DFT results

single Ar atom inserted into amorphous Ti<sub>35</sub>Si<sub>22</sub>N<sub>43</sub>, averaged over cells, excluding ZPE by RPBE on rescaled r2SCAN geometries (remark: not checked against measurements; a most stable site has a host atom moved to another place, and a lower one may have been missed; leaves out a cell with no converged saddle; for H in metallic glasses such barriers are mostly above the measured ones; a learned potential made the glass) → activation energy for diffusion 4.16 eV
single F atom inserted into amorphous Ta<sub>75</sub>Si<sub>25</sub>, single cell, highest saddle along the lowest-barrier percolating path, neighbours Ta at 2.14, 2.17, 2.29, 2.31 Å, no ZPE by DFT (r2SCAN) (remark: not checked against measurements; a most stable site has a host atom moved to another place, and a lower one may have been missed; for H in metallic glasses such barriers are mostly above the measured ones; a learned potential made the glass) → activation energy for diffusion 1.69 eV
single O atom inserted into amorphous Ru<sub>72</sub>B<sub>28</sub>, averaged over cells, excluding ZPE by RPBE on rescaled r2SCAN geometries (remark: not checked against measurements; a most stable site has a host atom moved to another place, and a lower one may have been missed; an unconverged hop may be higher; leaves out a cell with no converged saddle; for H in metallic glasses such barriers are mostly above the measured ones; a learned potential made the glass) → activation energy for diffusion 1.59 eV
single F atom inserted into amorphous Ti<sub>42</sub>C<sub>17</sub>N<sub>41</sub>, single cell, highest saddle along the lowest-barrier percolating path, neighbours Ti at 2.05, 2.13, 2.28, 2.36 Å, no ZPE by RPBE on rescaled r2SCAN geometries (remark: not checked against measurements; the glass itself settled at a site, which makes this unsure; a most stable site has a host atom moved to another place, and a lower one may have been missed; for H in metallic glasses such barriers are mostly above the measured ones; a learned potential made the glass) → activation energy for diffusion 2.29 eV
an extra C atom in amorphous Ti35Si22N43, in one cell, at the highest saddle of the easiest endless path, with nearby atoms Si 1.79, Si 1.94, Ti 1.94 Å away, without zero-point energy by PBEsol on rescaled r2SCAN geometries (remark: not checked against measurements; a site's energy may be too low, if the glass itself settled; a most stable site has a host atom moved to another place, and a lower one may have been missed; for H in metallic glasses such barriers are mostly above the measured ones; a learned potential made the glass) → activation energy for diffusion 2.57 eV
single B atom inserted into amorphous WSi<sub>2</sub>, in one cell, at the highest saddle of the easiest endless path, with nearby atoms Si 2.07, Si 2.10, Si 2.11, Si 2.16, W 2.18 Å away, without zero-point energy by RPBE on rescaled r2SCAN geometries (remark: not checked against measurements; a site's energy may be too low, if the glass itself settled; for H in metallic glasses such barriers are mostly above the measured ones; a learned potential made the glass) → activation energy for diffusion 1.68 eV
single C atom inserted into amorphous Ta<sub>50</sub>N<sub>32</sub>O<sub>18</sub>, one periodic cell, bottleneck saddle of the easiest infinite path, local environment N (1.46 Å), Ta (2.15, 2.17, 2.26, 2.27, 2.60 Å), ZPE-uncorrected by PBEsol on rescaled r2SCAN geometries (remark: not checked against measurements; a most stable site has a host atom moved to another place, and a lower one may have been missed; for H in metallic glasses such barriers are mostly above the measured ones; a learned potential made the glass) → activation energy for diffusion 4.01 eV
single Cl atom inserted into amorphous TiSi, one structural model, bottleneck (highest saddle) of the easiest percolating pathway, distances to Ti: 2.18, 2.24, 2.35 Å, zero-point energy neglected by PBEsol on rescaled r2SCAN geometries (remark: not checked against measurements; a site's energy may be too low, if the glass itself settled; a most stable site has a host atom moved to another place, and a lower one may have been missed; one hop may have a higher saddle; for H in metallic glasses such barriers are mostly above the measured ones; a learned potential made the glass) → activation energy for diffusion 2.93 eV
single O atom inserted into amorphous Ti<sub>38</sub>B<sub>25</sub>N<sub>37</sub>, averaged over cells, excluding ZPE by RPBE on rescaled r2SCAN geometries (remark: not checked against measurements; a cell of the glass isn't fully settled; the settled glass's own saddles weren't calculated, which makes the barrier unsure; a most stable site has a host atom moved to another place, and a lower one may have been missed; a site's energy may be too low, if the glass itself settled; for H in metallic glasses such barriers are mostly above the measured ones; a learned potential made the glass) → activation energy for diffusion 3.12 eV
single O atom inserted into amorphous Cu<sub>50</sub>Ta<sub>50</sub>, averaged over cells, excluding ZPE by RPBE on rescaled r2SCAN geometries (remark: not checked against measurements; the glass itself settled at a site, which makes this unsure; a most stable site has a host atom moved to another place, and a lower one may have been missed; for H in metallic glasses such barriers are mostly above the measured ones; a learned potential made the glass) → activation energy for diffusion 1.73 eV
single He atom inserted into amorphous Ta<sub>2</sub>N, averaged over cells, excluding ZPE by PBEsol on rescaled r2SCAN geometries (remark: not checked against measurements; a cell of the glass isn't fully settled; the settled glass's own saddles weren't calculated, which makes the barrier unsure; a most stable site has a host atom moved to another place, and a lower one may have been missed; one hop may have a higher saddle; for H in metallic glasses such barriers are mostly above the measured ones; a learned potential made the glass) → activation energy for diffusion 2.59 eV
single Cl atom inserted into amorphous Ru<sub>80</sub>P<sub>20</sub>, averaged over cells, excluding ZPE by RPBE on rescaled r2SCAN geometries (remark: not checked against measurements; a most stable site has a host atom moved to another place, and a lower one may have been missed; a site's energy may be too low, if the glass itself settled; for H in metallic glasses such barriers are mostly above the measured ones; a learned potential made the glass) → activation energy for diffusion 2.25 eV
single C atom inserted into amorphous W<sub>36</sub>Si<sub>14</sub>N<sub>50</sub>, one cell, highest-energy saddle of the lowest-barrier percolating path, nearby atoms: N 1.29 Å, W 2.18 Å, W 2.28 Å, ZPE omitted by PBEsol on rescaled r2SCAN geometries (remark: not checked against measurements; the glass itself settled at a site, which makes this unsure; the glass itself settled at a saddle, which makes this unsure; a most stable site has a host atom moved to another place, and a lower one may have been missed; for H in metallic glasses such barriers are mostly above the measured ones; a learned potential made the glass) → activation energy for diffusion 2.91 eV
an extra O atom in amorphous W2C, in one cell, at the highest saddle of the easiest endless path, with nearby atoms W 1.91, W 1.93, W 1.96 Å away, without zero-point energy by DFT (r2SCAN) (remark: not checked against measurements; a most stable site has a host atom moved to another place, and a lower one may have been missed; for H in metallic glasses such barriers are mostly above the measured ones; a learned potential made the glass) → activation energy for diffusion 3.47 eV
an extra C atom in amorphous Ta50C25N25, in one cell, at the highest saddle of the easiest endless path, with nearby atoms N 1.92, Ta 2.10, Ta 2.16, Ta 2.18, Ta 2.33 Å away, without zero-point energy by DFT (r2SCAN) (remark: not checked against measurements; a most stable site has a host atom moved to another place, and a lower one may have been missed; exchange with the host's own atoms wasn't searched, and may be easier; for H in metallic glasses such barriers are mostly above the measured ones; a learned potential made the glass) → activation energy for diffusion 3.46 eV
single Br atom inserted into amorphous Ta<sub>2</sub>N, in one cell, at the highest saddle of the easiest endless path, with nearby atoms Ta 2.47, Ta 2.51, Ta 2.52, Ta 2.56, Ta 2.58, Ta 2.76 Å away, without zero-point energy by PBEsol on rescaled r2SCAN geometries (remark: not checked against measurements; a site's energy may be too low, if the glass itself settled; a most stable site has a host atom moved to another place, and a lower one may have been missed; for H in metallic glasses such barriers are mostly above the measured ones; a learned potential made the glass) → activation energy for diffusion 4.33 eV